Relaxed structures from a DFT study of the ligand transfer F* + BCl3 → Cl* + BFCl2, which hands Cl to a top Hf atom (originally bonded to 6 F; already with 1 Cl in place of as many F) on HfF4(100)

They can include metastable forms and reference structures, such as a clean host or a free molecule. Learned potentials proposed many of the starting structures, and made any amorphous part.

A slab (BCl4F127Hf32), relaxed in r2SCAN+rVV10 with the first 54 atoms held:
164
Lattice="12.5099 0 0 -3.1301 12.1119 0 0 0 30" pbc="T T F"
F 6.862 3.337 6
F -0.847 4.198 6.009
F -0.958 9.393 6
F 3.844 10.254 6.009
F 12.185 1.041 6.611
F 3.534 3.062 6.595
F 4.365 7.097 6.611
F 8.224 9.118 6.595
F 9.27 5.714 6.898
F 1.45 11.769 6.898
F 7.005 0.626 7.086
F -0.815 6.682 7.086
F 9.272 3.13 7.294
F 1.452 9.186 7.294
Hf 7.364 2.529 7.61
Hf 10.753 4.718 7.566
Hf -0.456 8.585 7.61
Hf 2.933 10.774 7.566
F 1.586 2.205 8.095
F 6.276 8.261 8.095
F 4.196 5.037 8.199
F 8.885 11.093 8.199
F 5.468 2.561 8.308
F 10.158 8.617 8.308
F 11.482 2.902 8.389
F 3.661 8.958 8.389
Hf -0.117 1.059 8.47
Hf 3.429 3.119 8.461
Hf 4.573 7.115 8.47
Hf 8.118 9.175 8.461
F 7.421 4.031 8.985
F -0.319 5.206 9.028
F -0.399 10.087 8.985
F 4.371 11.262 9.028
F 1.973 4.347 9.243
F 6.662 10.404 9.243
F 10.512 0.708 9.254
F 3.602 1.217 9.28
F 8.157 1.512 9.276
F 6.129 6.044 9.302
F 2.691 6.764 9.254
F 8.292 7.274 9.28
F 0.337 7.568 9.277
F -1.691 12.1 9.302
F 9.638 5.04 9.384
F 1.818 11.096 9.384
F 0.243 1.979 10.409
F 4.248 3.604 10.396
Hf 7.881 5.522 10.368
Hf 1.084 5.927 10.354
F 4.932 8.034 10.409
F 8.938 9.661 10.396
Hf 0.06 11.578 10.368
Hf 5.774 11.983 10.354
F 7.161 0.315 11.419
F 0.613 4.2 11.447
F 6.291 4.602 11.411
F 2.78 5.4 11.412
F -0.665 6.356 11.414
F -1.542 10.657 11.409
F 7.465 11.457 11.426
F 4.663 0.406 11.491
F 2.286 0.92 11.518
F 9.435 1.514 11.514
F 8.668 3.909 11.457
F 9.353 6.436 11.516
F 6.981 6.986 11.514
F 1.624 7.565 11.52
F 0.826 9.97 11.465
F 5.301 10.261 11.461
Hf 0.918 2.272 12.337
Hf 4.386 4.43 12.31
F 4.694 6.449 12.339
Hf 5.606 8.325 12.333
Hf 9.077 10.482 12.311
F 0.001 0.387 12.356
F 2.79 3.08 12.365
F 7.471 9.145 12.371
F 5.175 2.575 12.729
F 11.424 2.567 12.713
F 3.611 8.632 12.71
F 9.853 8.624 12.736
F 2.5 10.813 13.034
Hf 5.947 0.714 13.11
F 7.562 2.052 13.132
Hf 9.432 2.873 13.119
F 10.354 4.75 13.083
Hf 10.661 6.768 13.122
F -0.269 8.125 13.074
Hf 1.613 8.924 13.125
F 0.899 3.624 13.919
F 5.696 4.768 13.917
F -2.113 10.805 13.917
F 4.448 11.808 13.941
F 4.004 0.494 13.975
F 9.747 0.954 13.994
F 1.618 1.217 14.029
F 8.091 4.211 13.975
F 3.177 4.921 13.961
F -0.205 5.8 13.955
F 8.737 6.591 14.011
F 6.308 7.27 14.025
F 5.595 9.664 13.955
F 7.874 10.946 14.005
F 1.913 7.062 14.052
F 0.264 10.205 14.055
F 6.044 1.424 15.034
F 10.152 3.172 15.047
F 2.407 9.307 15.014
Hf 6.101 11.347 15.047
Hf 1.451 5.259 15.095
Hf 7.165 5.681 15.089
F -1.714 7.527 15.058
Hf -0.67 11.73 15.096
F 2.308 3.638 16.025
F 8.307 0.813 16.091
F 6.76 3.887 16.136
F -0.182 4.407 16.127
F 7.026 9.707 16.068
F -2.466 12.099 16.107
F 8.914 5.203 16.195
F 5.406 5.993 16.17
F 0.525 6.799 16.201
F -1.129 9.966 16.226
F 4.594 10.471 16.224
F 1.07 11.254 16.208
F 2.824 1.154 16.416
F 2.826 6.041 16.432
F 7.538 7.226 16.384
F 7.406 12.075 16.497
Hf 6.872 2.007 16.983
Hf 10.466 4.1 16.981
Hf -0.901 8.045 16.991
Hf 2.654 10.154 16.969
F 11.509 2.248 17.098
F 4.877 2.431 17.108
F 3.562 8.286 17.068
F 9.565 8.371 17.194
F 0.96 8.967 17.237
F 6.208 0.057 17.291
F 8.792 2.902 17.28
F 10.902 6.107 17.351
Hf 12.031 0.445 17.822
Hf 7.633 8.833 17.769
Hf 2.878 2.672 17.873
Hf 4.267 6.508 17.861
F 5.784 7.918 18.005
F 8.973 10.54 18.03
F 3.889 4.495 18.07
F 1.288 1.165 18.374
F 1.41 3.733 18.474
F 6.891 2.089 18.85
F 10.621 3.984 18.84
F 2.743 10.101 18.836
F 6.687 10.105 18.807
F -0.942 8.227 18.858
Cl 6.302 5.365 19.149
F 8.094 7.439 19.237
F 11.139 0.658 19.449
F 3.606 1.992 19.466
Cl 3.031 6.912 19.764
B 7.406 6.553 20.283
Cl 8.652 5.557 21.032
Cl 6.377 7.597 21.278

A slab (BCl4F127Hf32), relaxed in r2SCAN+rVV10 with the first 54 atoms held:
164
Lattice="12.5099 0 0 -3.1301 12.1119 0 0 0 30" pbc="T T F"
F 6.862 3.337 6
F -0.847 4.198 6.009
F -0.958 9.393 6
F 3.844 10.254 6.009
F 12.185 1.041 6.611
F 3.534 3.062 6.595
F 4.365 7.097 6.611
F 8.224 9.118 6.595
F 9.27 5.714 6.898
F 1.45 11.769 6.898
F 7.005 0.626 7.086
F -0.815 6.682 7.086
F 9.272 3.13 7.294
F 1.452 9.186 7.294
Hf 7.364 2.529 7.61
Hf 10.753 4.718 7.566
Hf -0.456 8.585 7.61
Hf 2.933 10.774 7.566
F 1.586 2.205 8.095
F 6.276 8.261 8.095
F 4.196 5.037 8.199
F 8.885 11.093 8.199
F 5.468 2.561 8.308
F 10.158 8.617 8.308
F 11.482 2.902 8.389
F 3.661 8.958 8.389
Hf -0.117 1.059 8.47
Hf 3.429 3.119 8.461
Hf 4.573 7.115 8.47
Hf 8.118 9.175 8.461
F 7.421 4.031 8.985
F -0.319 5.206 9.028
F -0.399 10.087 8.985
F 4.371 11.262 9.028
F 1.973 4.347 9.243
F 6.662 10.404 9.243
F 10.512 0.708 9.254
F 3.602 1.217 9.28
F 8.157 1.512 9.276
F 6.129 6.044 9.302
F 2.691 6.764 9.254
F 8.292 7.274 9.28
F 0.337 7.568 9.277
F -1.691 12.1 9.302
F 9.638 5.04 9.384
F 1.818 11.096 9.384
F 0.243 1.979 10.409
F 4.248 3.604 10.396
Hf 7.881 5.522 10.368
Hf 1.084 5.927 10.354
F 4.932 8.034 10.409
F 8.938 9.661 10.396
Hf 0.06 11.578 10.368
Hf 5.774 11.983 10.354
F 7.159 0.313 11.419
F 6.287 4.599 11.415
F 2.78 5.4 11.416
F -0.669 6.361 11.405
F -1.535 10.658 11.411
F 7.469 11.457 11.412
F 4.665 0.401 11.497
F 2.29 0.926 11.516
F 9.434 1.511 11.522
F 8.669 3.911 11.458
F 0.609 4.204 11.451
F 9.35 6.44 11.511
F 6.978 6.978 11.524
F 1.619 7.562 11.522
F 0.837 9.969 11.461
F 5.3 10.259 11.451
F 0.003 0.391 12.343
Hf 0.915 2.274 12.334
Hf 4.386 4.43 12.315
F 4.691 6.449 12.346
Hf 5.604 8.327 12.334
Hf 9.075 10.485 12.309
F 2.785 3.086 12.368
F 7.471 9.14 12.369
F 5.169 2.577 12.744
F 11.423 2.57 12.72
F 3.603 8.63 12.702
F 9.858 8.627 12.728
Hf 5.955 0.712 13.112
F 7.552 2.066 13.122
Hf 9.429 2.87 13.129
F 10.346 4.754 13.089
Hf 10.658 6.769 13.109
F -0.267 8.126 13.079
Hf 1.611 8.926 13.125
F 2.507 10.812 13.052
F 0.897 3.619 13.932
F 5.692 4.781 13.93
F -0.196 5.79 13.926
F 5.574 9.671 13.929
F -2.122 10.815 13.918
F 4.013 0.513 13.981
F 9.727 0.973 14.02
F 1.613 1.222 14.025
F 8.089 4.219 13.976
F 3.175 4.916 13.977
F 8.719 6.603 14.004
F 1.921 7.054 14.046
F 6.289 7.278 14.05
F 0.262 10.229 14.027
F 7.863 10.976 13.964
F 4.453 11.823 13.95
F 6.061 1.427 15.045
F -1.715 7.501 15.033
F 2.377 9.284 15.031
F 10.15 3.186 15.059
Hf 1.433 5.269 15.085
Hf 7.17 5.695 15.09
Hf 6.111 11.319 15.068
Hf -0.671 11.741 15.086
F 7.04 9.711 15.993
F 8.311 0.777 16.142
F 2.299 3.66 16.051
F 6.773 3.876 16.121
F -0.187 4.426 16.14
F -2.45 12.1 16.128
F 8.913 5.204 16.189
F 5.412 5.958 16.226
F 0.504 6.82 16.175
F -1.099 9.985 16.196
F 4.547 10.451 16.192
F 1.078 11.27 16.196
F 2.827 1.169 16.408
F 7.518 7.204 16.441
F 2.792 6.051 16.465
F 7.451 12.107 16.453
Hf 6.874 2 16.969
Hf 10.457 4.112 16.988
Hf -0.94 8.066 16.975
F 9.553 8.458 17.048
Hf 2.636 10.163 16.974
F 11.501 2.28 17.133
F 4.877 2.446 17.089
F 3.564 8.283 17.111
F 6.194 0.064 17.32
F 8.78 2.899 17.293
F 10.882 6.126 17.344
F 0.948 8.973 17.251
Hf 12.017 0.447 17.828
Hf 7.634 8.833 17.838
Hf 2.89 2.674 17.868
Hf 4.236 6.51 17.851
F 3.95 4.499 18.11
F 5.808 7.768 18.146
F 8.958 10.571 18.116
F 1.268 1.22 18.36
F 1.484 3.78 18.537
F 6.496 10.228 18.494
F -0.993 8.255 18.838
F 2.731 10.098 18.843
F 6.841 2.123 18.853
F 10.555 4.037 18.858
Cl 6.704 5.253 19.07
F 11.104 0.72 19.439
F 3.631 1.915 19.425
F 8.238 8.022 19.428
Cl 3.2 6.865 19.884
B 6.672 4.269 20.575
Cl 8.193 3.828 21.236
Cl 5.158 3.916 21.299

A slab (BCl4F127Hf32), relaxed in r2SCAN+rVV10 with the first 54 atoms held:
164
Lattice="12.5099 0 0 -3.1301 12.1119 0 0 0 30" pbc="T T F"
F 6.862 3.337 6
F -0.847 4.198 6.009
F -0.958 9.393 6
F 3.844 10.254 6.009
F 12.185 1.041 6.611
F 3.534 3.062 6.595
F 4.365 7.097 6.611
F 8.224 9.118 6.595
F 9.27 5.714 6.898
F 1.45 11.769 6.898
F 7.005 0.626 7.086
F -0.815 6.682 7.086
F 9.272 3.13 7.294
F 1.452 9.186 7.294
Hf 7.364 2.529 7.61
Hf 10.753 4.718 7.566
Hf -0.456 8.585 7.61
Hf 2.933 10.774 7.566
F 1.586 2.205 8.095
F 6.276 8.261 8.095
F 4.196 5.037 8.199
F 8.885 11.093 8.199
F 5.468 2.561 8.308
F 10.158 8.617 8.308
F 11.482 2.902 8.389
F 3.661 8.958 8.389
Hf -0.117 1.059 8.47
Hf 3.429 3.119 8.461
Hf 4.573 7.115 8.47
Hf 8.118 9.175 8.461
F 7.421 4.031 8.985
F -0.319 5.206 9.028
F -0.399 10.087 8.985
F 4.371 11.262 9.028
F 1.973 4.347 9.243
F 6.662 10.404 9.243
F 10.512 0.708 9.254
F 3.602 1.217 9.28
F 8.157 1.512 9.276
F 6.129 6.044 9.302
F 2.691 6.764 9.254
F 8.292 7.274 9.28
F 0.337 7.568 9.277
F -1.691 12.1 9.302
F 9.638 5.04 9.384
F 1.818 11.096 9.384
F 0.243 1.979 10.409
F 4.248 3.604 10.396
Hf 7.881 5.522 10.368
Hf 1.084 5.927 10.354
F 4.932 8.034 10.409
F 8.938 9.661 10.396
Hf 0.06 11.578 10.368
Hf 5.774 11.983 10.354
F 7.153 0.312 11.405
F 6.285 4.601 11.413
F 2.781 5.401 11.414
F -0.667 6.365 11.409
F -1.536 10.656 11.41
F 7.468 11.456 11.416
F 4.664 0.394 11.501
F 2.288 0.922 11.521
F 9.436 1.51 11.522
F 8.661 3.915 11.464
F 0.612 4.205 11.455
F 9.351 6.449 11.505
F 6.978 6.979 11.521
F 1.617 7.567 11.519
F 0.841 9.973 11.468
F 5.3 10.26 11.455
F 0.001 0.391 12.345
Hf 0.915 2.271 12.334
Hf 4.385 4.428 12.311
F 4.692 6.447 12.348
Hf 5.605 8.328 12.334
Hf 9.076 10.484 12.31
F 2.783 3.083 12.364
F 7.473 9.141 12.366
F 5.168 2.573 12.737
F 11.424 2.577 12.707
F 3.605 8.631 12.709
F 9.855 8.629 12.736
Hf 5.963 0.711 13.106
F 7.554 2.069 13.1
Hf 9.431 2.87 13.129
F 10.332 4.757 13.073
Hf 10.651 6.769 13.111
F -0.268 8.125 13.094
Hf 1.613 8.924 13.13
F 2.514 10.811 13.075
F 0.897 3.609 13.939
F 5.697 4.766 13.926
F -0.211 5.778 13.924
F 5.591 9.663 13.942
F -2.114 10.818 13.917
F 4.489 11.831 13.911
F 4.014 0.521 13.983
F 9.747 0.987 14.027
F 1.602 1.218 14.034
F 8.086 4.191 14.017
F 3.175 4.91 13.968
F 8.709 6.584 13.999
F 1.916 7.042 14.024
F 6.295 7.274 14.038
F 0.273 10.234 14.028
F 7.872 10.967 13.975
F 6.082 1.421 15.033
F 10.185 3.21 15.044
F -1.736 7.495 15.04
F 2.376 9.262 15.045
Hf 1.428 5.267 15.071
Hf 7.153 5.689 15.092
Hf 6.121 11.324 15.07
Hf -0.662 11.743 15.086
F 8.309 0.781 16.134
F 2.328 3.688 16.061
F 7.024 9.74 16.062
F 6.748 3.915 16.178
F -0.168 4.437 16.156
F 8.902 5.22 16.205
F 5.38 6.005 16.181
F 0.493 6.828 16.15
F -1.067 9.978 16.191
F 4.526 10.496 16.155
F 1.095 11.284 16.198
F -2.44 12.051 16.162
F 2.809 1.171 16.407
F 2.783 6.093 16.417
F 7.501 7.227 16.429
F 10.576 0.026 16.457
Hf 6.88 2.012 16.971
F 4.867 2.421 17.033
Hf 10.463 4.117 16.979
Hf -0.935 8.068 16.977
Hf 2.646 10.177 16.979
F 11.53 2.286 17.095
F 3.715 8.347 17.113
F 9.558 8.503 17.069
F 0.98 8.957 17.242
F 8.8 2.895 17.252
F 6.206 0.079 17.361
F 10.881 6.134 17.351
Hf 12.019 0.467 17.826
Hf 4.178 6.516 17.834
Hf 2.933 2.681 17.87
Hf 7.612 8.74 17.878
F 4.109 4.51 18.11
F 8.756 10.584 18.171
F 1.271 1.27 18.354
F 5.924 7.336 18.371
F 1.596 3.857 18.55
F 6.256 9.92 18.536
F 6.822 2.263 18.827
F 10.571 4.013 18.842
F -0.968 8.271 18.837
F 2.724 10.088 18.844
F 11.102 0.83 19.412
F 3.68 1.938 19.423
F 8.327 7.972 19.433
Cl 2.89 6.817 19.721
Cl 8.141 0.022 20.605
B 5.737 10.66 21.177
Cl 4.755 9.246 21.432
Cl 7.437 10.596 21.562

A slab (BCl4F127Hf32), relaxed in r2SCAN+rVV10 with the first 54 atoms held:
164
Lattice="12.5099 0 0 -3.1301 12.1119 0 0 0 30" pbc="T T F"
F 6.862 3.337 6
F -0.847 4.198 6.009
F -0.958 9.393 6
F 3.844 10.254 6.009
F 12.185 1.041 6.611
F 3.534 3.062 6.595
F 4.365 7.097 6.611
F 8.224 9.118 6.595
F 9.27 5.714 6.898
F 1.45 11.769 6.898
F 7.005 0.626 7.086
F -0.815 6.682 7.086
F 9.272 3.13 7.294
F 1.452 9.186 7.294
Hf 7.364 2.529 7.61
Hf 10.753 4.718 7.566
Hf -0.456 8.585 7.61
Hf 2.933 10.774 7.566
F 1.586 2.205 8.095
F 6.276 8.261 8.095
F 4.196 5.037 8.199
F 8.885 11.093 8.199
F 5.468 2.561 8.308
F 10.158 8.617 8.308
F 11.482 2.902 8.389
F 3.661 8.958 8.389
Hf -0.117 1.059 8.47
Hf 3.429 3.119 8.461
Hf 4.573 7.115 8.47
Hf 8.118 9.175 8.461
F 7.421 4.031 8.985
F -0.319 5.206 9.028
F -0.399 10.087 8.985
F 4.371 11.262 9.028
F 1.973 4.347 9.243
F 6.662 10.404 9.243
F 10.512 0.708 9.254
F 3.602 1.217 9.28
F 8.157 1.512 9.276
F 6.129 6.044 9.302
F 2.691 6.764 9.254
F 8.292 7.274 9.28
F 0.337 7.568 9.277
F -1.691 12.1 9.302
F 9.638 5.04 9.384
F 1.818 11.096 9.384
F 0.243 1.979 10.409
F 4.248 3.604 10.396
Hf 7.881 5.522 10.368
Hf 1.084 5.927 10.354
F 4.932 8.034 10.409
F 8.938 9.661 10.396
Hf 0.06 11.578 10.368
Hf 5.774 11.983 10.354
F 7.163 0.327 11.416
F 8.678 3.91 11.446
F 6.287 4.596 11.412
F 2.772 5.398 11.432
F -0.67 6.381 11.406
F 0.847 9.954 11.429
F -1.532 10.65 11.419
F 7.457 11.453 11.43
F 4.66 0.396 11.504
F 2.28 0.915 11.519
F 9.447 1.521 11.503
F 0.605 4.207 11.467
F 9.349 6.434 11.523
F 6.972 6.975 11.506
F 1.617 7.561 11.518
F 5.29 10.262 11.454
F -0.011 0.386 12.338
Hf 0.915 2.266 12.34
F 2.785 3.072 12.345
Hf 4.383 4.422 12.308
Hf 5.607 8.327 12.33
F 7.474 9.135 12.337
Hf 9.078 10.479 12.313
F 4.685 6.442 12.359
F 5.176 2.573 12.731
F 11.434 2.576 12.745
F 3.611 8.628 12.717
F 9.859 8.623 12.744
F 2.538 10.813 13.022
Hf 5.96 0.714 13.122
F 7.558 2.065 13.123
Hf 9.427 2.869 13.11
F 10.355 4.751 13.106
Hf 10.66 6.768 13.123
F -0.264 8.137 13.126
Hf 1.614 8.939 13.108
F 8.061 4.228 13.925
F 5.682 4.755 13.913
F -0.162 5.798 13.882
F 5.606 9.665 13.939
F 0.26 10.308 13.913
F -2.141 10.817 13.937
F 4.473 11.843 13.94
F 4.047 0.544 13.992
F 9.748 0.949 13.974
F 1.597 1.188 14.016
F 0.942 3.59 13.972
F 3.178 4.823 14.02
F 8.738 6.587 14.015
F 1.943 7.045 14.019
F 6.353 7.275 13.992
F 7.871 10.9 13.995
F 2.292 9.317 15.013
F 6.09 1.433 15.075
F 10.045 3.163 15.051
Hf 1.438 5.293 15.068
Hf 7.154 5.664 15.063
F -1.719 7.459 15.075
Hf 6.123 11.337 15.057
Hf -0.641 11.73 15.083
F -0.302 4.473 16.045
F 5.393 6.126 16.036
F 6.711 3.855 16.123
F -1.015 9.874 16.104
F 4.491 10.507 16.113
F 8.376 0.779 16.188
F 8.859 5.184 16.187
F 0.518 6.79 16.197
F 6.898 9.763 16.175
F 1.051 11.256 16.214
F 10.7 0.022 16.333
F 2.855 1.262 16.267
F 2.844 6.047 16.334
F -2.35 11.979 16.25
F 2.013 3.714 16.36
F 7.589 7.241 16.381
F 3.593 8.27 16.889
Hf 6.923 1.982 17.009
F 11.395 2.259 17.023
Hf 10.428 4.106 16.974
Hf -0.883 8.041 17.004
Hf 2.655 10.127 17.003
F 9.591 8.576 17.18
F 6.183 0.052 17.32
F 4.904 2.366 17.273
F 8.76 2.932 17.344
F 10.818 6.15 17.339
F 1.019 8.897 17.298
Hf 12.044 0.487 17.84
Hf 2.976 2.697 17.839
Hf 4.341 6.563 17.803
Hf 7.659 8.686 17.812
F 3.906 4.525 17.859
F 1.07 1.845 18.053
F 5.701 8.285 18.07
F 8.137 10.623 18.216
F 3.453 0.833 18.776
F 10.703 4.037 18.825
F 3.282 9.995 18.765
F 6.92 2.016 18.882
Cl 6.344 5.669 18.855
F -0.921 8.158 18.871
F 0.762 10.761 19.011
F 10.995 0.926 19.325
Cl -1.869 11.296 19.279
F 2.61 3.193 19.61
Cl 2.901 6.863 19.591
F 8.125 8.232 19.563
B 0.098 11.778 19.593
Cl 0.331 12.079 21.308

A slab (BCl4F127Hf32), relaxed in r2SCAN+rVV10 with the first 54 atoms held:
164
Lattice="12.5099 0 0 -3.1301 12.1119 0 0 0 30" pbc="T T F"
F 6.862 3.337 6
F -0.847 4.198 6.009
F -0.958 9.393 6
F 3.844 10.254 6.009
F 12.185 1.041 6.611
F 3.534 3.062 6.595
F 4.365 7.097 6.611
F 8.224 9.118 6.595
F 9.27 5.714 6.898
F 1.45 11.769 6.898
F 7.005 0.626 7.086
F -0.815 6.682 7.086
F 9.272 3.13 7.294
F 1.452 9.186 7.294
Hf 7.364 2.529 7.61
Hf 10.753 4.718 7.566
Hf -0.456 8.585 7.61
Hf 2.933 10.774 7.566
F 1.586 2.205 8.095
F 6.276 8.261 8.095
F 4.196 5.037 8.199
F 8.885 11.093 8.199
F 5.468 2.561 8.308
F 10.158 8.617 8.308
F 11.482 2.902 8.389
F 3.661 8.958 8.389
Hf -0.117 1.059 8.47
Hf 3.429 3.119 8.461
Hf 4.573 7.115 8.47
Hf 8.118 9.175 8.461
F 7.421 4.031 8.985
F -0.319 5.206 9.028
F -0.399 10.087 8.985
F 4.371 11.262 9.028
F 1.973 4.347 9.243
F 6.662 10.404 9.243
F 10.512 0.708 9.254
F 3.602 1.217 9.28
F 8.157 1.512 9.276
F 6.129 6.044 9.302
F 2.691 6.764 9.254
F 8.292 7.274 9.28
F 0.337 7.568 9.277
F -1.691 12.1 9.302
F 9.638 5.04 9.384
F 1.818 11.096 9.384
F 0.243 1.979 10.409
F 4.248 3.604 10.396
Hf 7.881 5.522 10.368
Hf 1.084 5.927 10.354
F 4.932 8.034 10.409
F 8.938 9.661 10.396
Hf 0.06 11.578 10.368
Hf 5.774 11.983 10.354
F 7.151 0.307 11.404
F 0.601 4.198 11.442
F 6.287 4.601 11.405
F 2.765 5.393 11.423
F -0.647 6.376 11.438
F 0.841 9.959 11.446
F -1.535 10.65 11.42
F 7.464 11.456 11.43
F 4.658 0.391 11.504
F 2.285 0.915 11.529
F 9.445 1.515 11.508
F 8.659 3.915 11.466
F 9.369 6.449 11.499
F 6.981 6.988 11.492
F 1.619 7.569 11.523
F 5.297 10.264 11.468
F 0 0.385 12.35
Hf 0.917 2.274 12.339
Hf 4.385 4.428 12.306
F 4.682 6.444 12.319
Hf 5.605 8.326 12.328
Hf 9.076 10.479 12.318
F 2.786 3.078 12.363
F 7.475 9.14 12.353
F 5.171 2.572 12.721
F 11.43 2.555 12.72
F 3.61 8.633 12.738
F 9.861 8.626 12.766
F 10.362 4.741 13.045
Hf 5.957 0.717 13.106
F 7.557 2.062 13.076
Hf 9.439 2.868 13.116
Hf 10.657 6.758 13.133
Hf 1.602 8.929 13.119
F 2.513 10.814 13.064
F -0.267 8.12 13.159
F 0.902 3.642 13.915
F 5.72 4.753 13.895
F 8.725 6.536 13.948
F 6.328 7.247 13.947
F 0.238 10.296 13.946
F -2.152 10.835 13.943
F 4.477 11.827 13.924
F 4.03 0.553 14.01
F 9.719 0.981 14.017
F 8.105 4.158 14.032
F 3.203 4.894 13.984
F -0.225 5.791 13.998
F 1.933 7.024 14.025
F 5.62 9.644 13.976
F 7.85 10.919 14.008
F 1.59 1.219 14.059
F 6.115 1.451 15.029
F 10.206 3.217 15.031
F 2.271 9.267 15.031
Hf 1.467 5.271 15.102
Hf 7.166 5.676 15.067
F -1.776 7.458 15.109
Hf 6.102 11.337 15.069
Hf -0.664 11.745 15.1
F 2.29 3.599 16.008
F 5.38 6.153 16.027
F 7.567 7.38 16.145
F -1.112 9.856 16.123
F 4.459 10.448 16.123
F 8.318 0.723 16.205
F 6.71 3.932 16.164
F -0.146 4.433 16.182
F 8.922 5.261 16.2
F 0.559 6.851 16.193
F 1.055 11.235 16.175
F 10.67 0.092 16.317
F 6.876 9.837 16.291
F -2.385 11.961 16.263
F 2.835 1.163 16.424
F 2.839 5.947 16.493
Hf 6.876 2.013 16.974
Hf 10.462 4.114 16.97
Hf -0.897 8.031 17.011
F 3.399 8.218 17.026
Hf 2.616 10.146 16.976
F 11.46 2.281 17.115
F 4.877 2.416 17.082
F 8.768 2.916 17.192
F 6.158 0.071 17.311
F 9.541 8.282 17.344
F 0.93 8.992 17.337
F -1.557 6.102 17.41
Hf 12.002 0.458 17.829
Hf 2.938 2.777 17.843
Hf 4.381 6.579 17.814
Hf 7.596 8.62 17.82
F 5.573 8.393 17.918
F 8.525 10.535 17.991
F 4.178 4.541 18.063
F 1.133 1.572 18.202
F 1.711 4.047 18.564
Cl 6.802 6.08 18.631
F -0.288 11.261 18.565
F 6.873 2.149 18.841
F 10.496 4.003 18.84
F 2.873 10.086 18.835
F -0.952 8.324 18.882
F 10.758 0.701 19.22
F 3.497 1.828 19.393
F 7.73 8.77 19.687
B -0.609 11.235 19.843
Cl 3.374 6.901 19.868
Cl -2.317 11.553 20.224
Cl 0.517 10.872 21.073

A slab (Cl2F126Hf32), relaxed in r2SCAN+rVV10 with the first 54 atoms held:
160
Lattice="12.5099 0 0 -3.1301 12.1119 0 0 0 30" pbc="T T F"
F 6.862 3.337 6
F -0.847 4.198 6.009
F -0.958 9.393 6
F 3.844 10.254 6.009
F 12.185 1.041 6.611
F 3.534 3.062 6.595
F 4.365 7.097 6.611
F 8.224 9.118 6.595
F 9.27 5.714 6.898
F 1.45 11.769 6.898
F 7.005 0.626 7.086
F -0.815 6.682 7.086
F 9.272 3.13 7.294
F 1.452 9.186 7.294
Hf 7.364 2.529 7.61
Hf 10.753 4.718 7.566
Hf -0.456 8.585 7.61
Hf 2.933 10.774 7.566
F 1.586 2.205 8.095
F 6.276 8.261 8.095
F 4.196 5.037 8.199
F 8.885 11.093 8.199
F 5.468 2.561 8.308
F 10.158 8.617 8.308
F 11.482 2.902 8.389
F 3.661 8.958 8.389
Hf -0.117 1.059 8.47
Hf 3.429 3.119 8.461
Hf 4.573 7.115 8.47
Hf 8.118 9.175 8.461
F 7.421 4.031 8.985
F -0.319 5.206 9.028
F -0.399 10.087 8.985
F 4.371 11.262 9.028
F 1.973 4.347 9.243
F 6.662 10.404 9.243
F 10.512 0.708 9.254
F 3.602 1.217 9.28
F 8.157 1.512 9.276
F 6.129 6.044 9.302
F 2.691 6.764 9.254
F 8.292 7.274 9.28
F 0.337 7.568 9.277
F -1.691 12.1 9.302
F 9.638 5.04 9.384
F 1.818 11.096 9.384
F 0.243 1.979 10.409
F 4.248 3.604 10.396
Hf 7.881 5.522 10.368
Hf 1.084 5.927 10.354
F 4.932 8.034 10.409
F 8.938 9.661 10.396
Hf 0.06 11.578 10.368
Hf 5.774 11.983 10.354
F 7.151 0.306 11.402
F 0.603 4.197 11.442
F 6.289 4.601 11.405
F 2.765 5.394 11.421
F -0.647 6.368 11.436
F -1.541 10.654 11.415
F 7.464 11.458 11.432
F 4.657 0.397 11.5
F 2.284 0.916 11.525
F 9.443 1.516 11.506
F 8.662 3.916 11.469
F 9.37 6.443 11.501
F 6.983 6.992 11.491
F 1.624 7.571 11.523
F 0.829 9.966 11.462
F 5.299 10.266 11.473
Hf 0.918 2.275 12.338
Hf 4.386 4.429 12.306
F 4.683 6.445 12.314
Hf 5.605 8.326 12.328
Hf 9.075 10.479 12.318
F 0.001 0.385 12.36
F 2.788 3.079 12.362
F 7.472 9.145 12.36
F 5.169 2.57 12.72
F 11.429 2.555 12.718
F 3.614 8.636 12.742
F 9.858 8.623 12.754
Hf 5.955 0.714 13.1
F 7.559 2.056 13.079
Hf 9.439 2.867 13.117
F 10.363 4.741 13.058
Hf 10.659 6.76 13.133
F -0.267 8.12 13.134
Hf 1.605 8.924 13.128
F 2.501 10.813 13.056
F 0.905 3.641 13.915
F 5.721 4.755 13.893
F 8.729 6.539 13.948
F 6.324 7.246 13.946
F -2.136 10.819 13.933
F 4.468 11.809 13.918
F 4.022 0.526 14.009
F 9.718 0.969 14.005
F 1.608 1.221 14.047
F 8.108 4.157 14.034
F 3.201 4.903 13.977
F -0.223 5.799 14.002
F 1.932 7.035 14.035
F 5.629 9.636 13.993
F 0.241 10.254 14.007
F 7.857 10.921 14.024
F 6.096 1.45 15.013
F 10.213 3.194 15.037
F 2.303 9.287 15.033
Hf 1.47 5.265 15.11
Hf 7.168 5.683 15.067
F -1.772 7.496 15.099
Hf 6.094 11.339 15.067
Hf -0.672 11.74 15.1
F 2.311 3.61 16.015
F 5.385 6.14 16.038
F 7.572 7.392 16.134
F 8.286 0.738 16.163
F 6.716 3.942 16.163
F -0.144 4.428 16.168
F 8.915 5.255 16.194
F 0.561 6.858 16.196
F -1.161 9.907 16.205
F 4.48 10.446 16.151
F 1.029 11.25 16.22
F -2.437 12.032 16.17
F 6.927 9.879 16.327
F 10.608 0.135 16.352
F 2.804 1.156 16.448
F 2.838 5.962 16.487
Hf 6.862 2.025 16.961
F 4.865 2.441 17.032
Hf 10.459 4.118 16.966
Hf -0.894 8.031 17.018
Hf 2.616 10.157 16.984
F 3.367 8.221 17.054
F 11.525 2.312 17.171
F 8.777 2.9 17.18
F 6.155 0.084 17.3
F 0.912 9.025 17.332
F -1.565 6.09 17.356
F 9.544 8.25 17.405
Hf 12.006 0.461 17.799
Hf 4.372 6.583 17.818
F 5.572 8.378 17.837
Hf 7.598 8.627 17.829
Hf 2.939 2.734 17.867
F 8.665 10.549 18.014
F 4.106 4.546 18.087
F 1.22 1.283 18.368
F 1.576 3.888 18.529
Cl 6.819 6.113 18.642
F 6.858 2.176 18.823
F 10.456 4.025 18.835
F 2.865 10.109 18.839
F -0.888 8.15 18.891
F 11.002 0.636 19.372
F 3.639 1.935 19.416
F 7.582 8.886 19.682
Cl 3.417 6.936 19.885
